Formula; Symmetry; Case; Functional; Remark; Result
Ag3CuAl8; C222, #21; -; MACE-MPA-0 (machine-learned potential); -; lowest optical-branch frequency at the BZ center (negative for an imaginary mode) 47.98 cm⁻¹
HfNiSi; F-43m; at 8 GPa; r²SCAN; -; lowest optical-branch frequency at the BZ center (negative for an imaginary mode) 261.4 cm⁻¹
zinc silicon nitride; P3m1, #156; under uniaxial strain of -1.6% in the [1-100] direction; GGA-PBEsol; -; lowest optical-branch frequency at the BZ center (negative for an imaginary mode) 159.9 cm⁻¹
hcp copper; P63/mmc, #194; under uniaxial strain of +1% in the [11-20] direction; GGA-PBE; -; lowest optical-branch frequency at the BZ center (negative for an imaginary mode) 105.7 cm⁻¹
NaLiBa6N2; P-6m2, #187; -; MACE-MPA-0 (machine-learned potential); -; lowest optical-branch frequency at the BZ center (negative for an imaginary mode) 11.96 cm⁻¹
AuNi2SbO4; P2/m; -; MACE-MPA-0 (machine-learned potential); -; lowest optical-branch frequency at the BZ center (negative for an imaginary mode) -76.42 cm⁻¹
BAl2NP2; P3m1, #156; -; PET-MAD-S 1.6+D3(BJ) (machine-learned potential); -; lowest optical-branch frequency at the BZ center (negative for an imaginary mode) 102.3 cm⁻¹
B2Te3; R-3c, #167; -; r2SCAN+rVV10; -; lowest optical-branch frequency at the BZ center (negative for an imaginary mode) 26.99 cm⁻¹
Al4As3P; P-43m; -; LDA; -; lowest optical-branch frequency at the BZ center (negative for an imaginary mode) 95.98 cm⁻¹
Al2NP; P-4m2; -; GGA-PBE; -; lowest optical-branch frequency at the BZ center (negative for an imaginary mode) 212.0 cm⁻¹
NbZr2GeO8; Pmm2, #25; -; SevenNet-0 (machine-learned potential); -; lowest optical-branch frequency at the BZ center (negative for an imaginary mode) -130.2 cm⁻¹
SrAl2NbO6; R32; -; SevenNet-0 (machine-learned potential); -; lowest optical-branch frequency at the BZ center (negative for an imaginary mode) -228.7 cm⁻¹
Ba2RuTaO6; P4/mmm, #123; -; SevenNet-l3i5 (machine-learned potential); -; lowest optical-branch frequency at the BZ center (negative for an imaginary mode) 87.04 cm⁻¹
wurtzite boron monoarsenide; P63mc, #186; -; GGA-PBE; -; "lowest optical-branch frequency at the BZ center (negative for an imaginary mode) 132.9 cm⁻¹; mean clamped-ion dielectric constant 9.681"
TaSiCSn; Pmn21; -; MACE-MPA-0 (machine-learned potential); doubtful: it relaxed to a cell whose proportions differ from the given one's by over 8%; lowest optical-branch frequency at the BZ center (negative for an imaginary mode) 47.10 cm⁻¹
Ta2MoGa; Fm-3m, #225; -; GGA-PBE; -; lowest optical-branch frequency at the BZ center (negative for an imaginary mode) 92.25 cm⁻¹
In2GaAsSb2; P3m1, #156; -; PET-OMat-S+D3(BJ) (machine-learned potential); -; lowest optical-branch frequency at the BZ center (negative for an imaginary mode) 30.01 cm⁻¹
InGa3Se4; P3m1, #156; -; PET-OMAD-S+D3(BJ) (machine-learned potential); -; lowest optical-branch frequency at the BZ center (negative for an imaginary mode) 26.49 cm⁻¹
MgZnO2; P-6m2, #187; ε = +1.6% along [0001], all other strain components zero; PET-OMAD-S (machine-learned potential); -; lowest optical-branch frequency at the BZ center (negative for an imaginary mode) 176.1 cm⁻¹
θ-CuGa2; P4/mmm; -2.25% biaxial strain in the (001) plane; vdW-DF-cx; -; lowest optical-branch frequency at the BZ center (negative for an imaginary mode) 67.85 cm⁻¹
SnGe; P63mc, #186; -; GFN1-xTB (tight binding); -; lowest optical-branch frequency at the BZ center (negative for an imaginary mode) 27.99 cm⁻¹
ScAlB2N4; P3m1, #156; -; GGA-PBEsol; -; "lowest optical-branch frequency at the BZ center (negative for an imaginary mode) -46.83 cm⁻¹; mean clamped-ion dielectric constant 6.491; static refractive index n(0) averaged over directions 2.548"
AgRu3; Pm-3m; -; PBE+D3(BJ); -; lowest optical-branch frequency at the BZ center (negative for an imaginary mode) 97.08 cm⁻¹
KLaHf2O6; I-42m, #121; under uniaxial strain of +1.5% in the [001] direction; MACE-MPA-0+D3(BJ) (machine-learned potential); -; lowest optical-branch frequency at the BZ center (negative for an imaginary mode) -83.53 cm⁻¹